{"formula": "trigonal VTa₄Ti₃C₄", "sg": "P3m1", "xc": "HSE06", "DOS within ~0.4 eV of E_F [states/eV per atom]": 0.431}